DFT results

Sr2TeH2 (space group I4/mmm) by DFT-PBEsol (remark: without LO-TO splitting) -> highest phonon wavenumber at q = 0 (without LO–TO splitting) 892 cm-1
NaScBi2O6 (space group R3), +3% biaxial strain in the (0001) plane by DFT-PBEsol (remark: without LO-TO splitting) -> highest phonon wavenumber at q = 0 (without LO–TO splitting) 514 cm-1
Co4PtNi (space group P6/mmm), at 6 GPa by DFT-PBEsol (remark: without LO-TO splitting) -> highest phonon wavenumber at q = 0 (without LO–TO splitting) 310 cm-1
YCo2Sn (space group I4/mmm), on the lattice of YRh2Sn by DFT-HSE06 (remark: without LO-TO splitting) -> highest phonon wavenumber at q = 0 (without LO–TO splitting) 223 cm-1